{"compound": "Hf3ZrSe7Te", "system": "sheet", "method": "DFT-PBEsol", "remark": "doubtful", "work function [eV]": 5.0}
{"compound": "ZrSeTe", "system": "2D slab", "method": "vdW-DF-cx", "work function [eV]": 4.9}
{"compound": "TaWMoS6", "system": "2D slab, in-plane strain: -1.2%, biaxial", "method": "DFT-PBEsol", "work function [eV]": 5.8}
{"compound": "ReMoS4", "system": "2D slab", "method": "DFT-PBEsol", "work function [eV]": 4.5}